formula & symmetry & case & functional & displacement d_max of the most displaced host atom [Å] \\
\hline
Al₈P₆AsSb & Amm2 & neutral Sb interstitial, supercell size: 32 atoms & DFT (r2SCAN) & 1.918 \\